Calculated properties

According to r²SCAN+rVV10, a bilayer with MoTe2 on top of Mo0.5W0.5Se2 has an interface binding energy of 17.2 meV/Å², a van der Waals gap of 3.73 Å and an interface dipole Δ of -0.0364 eV.